compound & case & method & remark & result \\
\hline
the reaction CH2NH2* → CH2* + NH2* on Ru(10-11) & - & r²SCAN+rVV10//rev-vdW-DF2 & not checked against measurements & reaction energy (each species adsorbed separately) -0.78 eV \\
Ir(111) with a terrace Br coverage of 3.9 nm⁻² & etch step *IrBr2 + *Br → IrBr3(g) (the Ir is an adatom, and takes Br from the terrace), lateral cell area of 1.02 nm² & RPBE//r²SCAN+rVV10 & not checked against measurements & reaction energy (to the adsorbed products, before desorption) 0.03 eV \\
BI* + H* → HI* + B* on Mo(321) & - & RPBE//rev-vdW-DF2 & not checked against measurements & reaction energy (each species adsorbed separately) 1.03 eV \\
pristine Cu(111) & reaction HfCl4 → HfCl3* + Cl* at a full inhibitor layer of diethyl sulfide (bound by Et2S → C4H9S* + ½ H2; 2.7 per nm²), lateral cell area: 1.48 nm² & optB88-vdW//r²SCAN+rVV10 & not checked against measurements; the inhibitors move aside, over an unknown barrier & reaction energy (from the separated reactants to the adsorbed products) -0.53 eV \\
reaction Al(CH2CHCH2)(N(CH3)2)* → Al(N(CH3)2)* + CH2CHCH2* on Al/Ni-terminated NiAl(110) & - & rev-vdW-DF2 & this method puts whole depositions too far uphill & reaction energy (each species adsorbed separately) 0.56 eV \\
Rh(111) with a terrace Br coverage of 4.0 nm⁻² & etch step *RhBr2 + *Br → RhBr3(g) (the Rh is an adatom, and takes Br from the terrace), lateral cell area of 0.99 nm² & r²SCAN+rVV10 & not checked against measurements; r2SCAN+rVV10's magnetism here may be an artefact; the product is barely a minimum & reaction energy (to the adsorbed products, before desorption) 0.82 eV \\
SiHI$_{2}$* → SiI$_{2}$* + H* on Co/Si-terminated CoSi$_{2}$(110) & - & r²SCAN+rVV10//rev-vdW-DF2 & not checked against measurements; an adsorbate has partly split & reaction energy (each species adsorbed separately) -0.04 eV \\
H-covered 4H-SiC(0001) with one adatom bound to each topmost Si & etch step (*C)2SiH2 + H(g) → (*C)SiH2• + *CH (H• breaking the Si-C back bond, from the C side; once the site has reacted with 1 H2), periodic slab with a lateral area of 0.98 nm² & rev-vdW-DF2//r²SCAN+rVV10 & not checked against measurements; on the hexagonally stacked one of this polytype's two terraces; other bonds change too & reaction energy (from the separated reactants to the product) -0.40 eV \\
Si(111) with a full layer of H, one on each top Si atom & etch step (*Si)GeHCl2 → *SiCl + GeHCl(g) (GeHCl leaving), lateral cell area of 1.15 nm² & r²SCAN+rVV10 & this method missed its lab check on desorption & reaction energy (to the separated products) 1.46 eV; desorption energy of the gaseous product 0.52 eV \\
otherwise clean Si(001)-2×1, with its top three layers of Ge & reaction Cl* + H* → HCl(g) (recombinative desorption) at the two atoms of one dimer (Ge-Cl and Ge-H), 2.36 nm² cell & RPBE//r²SCAN+rVV10 & not checked against measurements & reaction energy (to the separated products) 1.23 eV; reaction energy (to the adsorbed products, before desorption) 1.51 eV; desorption energy of the gaseous product -0.28 eV \\
reaction Ni(EtCp)2* → Ni(EtCp)* + (EtCp)* on Ni-terminated δ-Ni2Si(100) (axes b < a < c) & - & optB88-vdW//rev-vdW-DF2 & this method puts whole depositions too far uphill & reaction energy (each species adsorbed separately) -2.36 eV \\
methylated amorphous SiO2 (a model of SiOCH), with 2.8 Si-CH3 and 1.4 OH per nm² & reaction O-H* + HfCp2Me2 → O-Hf(C5H5)2Me* + CH4 (HfCp2Me2 = bis(cyclopentadienyl)dimethylhafnium), 1.45 nm² cell & rev-vdW-DF2//r²SCAN+rVV10 & not checked against measurements; one patch of a glass that a learned potential made; the slab may have a lower form & reaction energy (from the separated reactants to the adsorbed products) -2.68 eV; reaction energy (from the separated reactants to the separated products) -2.53 eV; desorption energy of the gaseous product 0.16 eV \\
amorphous HfO$_{2}$ with 6.7 F/nm² & etch step *HfF4 + *O + HF(g) + H2O(g) → *HfF4-F + *O-H + H2O(g) (HF splitting its H-F bond over HfF4 and O, with H2O as the proton's relay), Hf site with initial d(Hf–O) = 1.96, 2.03, 2.03 Å and d(Hf–F) = 2.16, 2.18, 2.25, 2.43 Å, 1.19 nm² supercell & r²SCAN+rVV10 & not checked against measurements; one patch of a glass that a learned potential made; one site of one small amorphous model; other bonds change too; the product isn't quite the equation's; the surface is metastable, as it has a lower form & reaction energy (from the separated reactants to the separated products) -1.46 eV; reaction energy (from the separated reactants to the adsorbed products, before desorption) -2.10 eV; desorption energy of the gaseous product 0.64 eV \\
pristine W(110) & reaction Ru(chd)(CO)3 → C9H7O3Ru* + H* (by C-H scission; Ru(chd)(CO)3 = tricarbonyl(1,3-cyclohexadiene)ruthenium), lateral cell area: 1.13 nm² & r²SCAN+rVV10 & not checked against measurements & reaction energy (from the separated reactants to the adsorbed products) -5.69 eV \\
elementary step AlHCl* + * → AlH* + Cl* on Al$_{3}$Ti(110) with Al termination & - & RPBE//rev-vdW-DF2 & this method puts whole depositions too far uphill & reaction energy (each species adsorbed separately) 0.36 eV \\